Computed values

When a surface Y atom (bonded to 6 O, and to O of the adsorbate; 1.5 Å below the adsorbate-free surface's top heavy atom) beside reacted acetic acid (split into C2H3O2 (on Y) and H (on O)) on hydroxylated bixbyite Y2O3(111) substrate with 3.1 × 10¹⁴ bridging OH groups/cm² (surface coverage 0.52 nm⁻²) is calculated with r²SCAN ΔSCF on r²SCAN+rVV10 geometries (remark: its lab check passed, but had no case like this; its calibration, in a metal, may not carry over; other products may be lower; less sure for a transition metal in a compound), the Y 3d5/2 BE (vs. E_vac of the adsorbate-free surface, one-point calibration to experiment) is 160.42 eV.